transition-state theory with Eckart tunneling on ωB97M-V//ωB97X-D3(BJ) predicts that the gas-phase reaction CoCp(CO) + Si(NH2)4 → CoH(NHSi(NH2)3)Cp(CO) (second reactant: a molecular model of an amino group; surface modeled: silicon nitride) (remark: not checked against measurements; needs a change of spin, so may be far slower) has a log10 of the ratio of the singlet-path reaction rate to the collision rate at 100 °C in the high-pressure limit of -19.7, a log10 of the ratio of the singlet-path reaction rate to the collision rate at 200 °C in the high-pressure limit of -17.0, a log10 of the ratio of the singlet-path reaction rate to the collision rate at 300 °C in the high-pressure limit of -15.2 and a log10 of the ratio of the singlet-path reaction rate to the collision rate at 400 °C in the high-pressure limit of -13.9.

ωB97M-V/SMD//B3LYP-D4 predicts that the aqueous cleavage of the Si-Si bond of SiH2(SiH3)-SiH3 (a cluster model of silicon) by HF with H3O⁺ (3 further explicit waters, etchant at 1 mol/L, its parts already together, direct path with no adduct) (remark: this method missed its lab check; the change with temperature is unreliable) has a ΔG‡ at 80 °C (maximum rise in G from the reactants or any prior minimum) of 146.9 kJ/mol and a log10(k_Eyring/s⁻¹) per bond at 80 °C with 1 mol/L pre-associated etchant of -8.9.

scalar-relativistic r2SCAN gives an isolated pair of neutral Ti and Ag atoms (lowest electronic state found) a HOMO level at 0.6 Å separation of -3.33 eV, a HOMO level at 0.7 Å separation of -3.79 eV, a HOMO level at 0.8 Å separation of -3.92 eV, a HOMO level at 0.9 Å separation of -4.08 eV, a HOMO level at 1 Å separation of -4.14 eV and a HOMO level at 1.1 Å separation of -4.09 eV.

r2SCAN+rVV10 gives a Si atom (in C8H11O2Si; bonded to 2 O and C, and to N of the surface) of the adsorbed product of the step N-H* + SiPh(OMe)3 → N-SiPh(OMe)2* + MeOH on β-Si₃N₄ (0001) facet functionalized with NH₂ at 6.0/nm² and NH at 6.0/nm² (adsorbed at an areal density of 0.67/nm²) (remark: the product may have lower forms) a min. Si-O bond distance of 1.64 Å, a maximum Si–O bond length of 1.65 Å, a r(Si-C) of 1.86 Å, a bond length between adsorbate Si and surface N of 1.70 Å and a height h above the top non-H atom of the adsorbate-free slab of 1.7 Å.